DFT results

barium metal-I, at a pressure of 4.5 GPa
functional: revTPSS
mean density of states in a window of roughly ±0.2 eV centred on E_F: 1.289 states/eV per atom
mean Fermi speed: 4.346 10⁵ m/s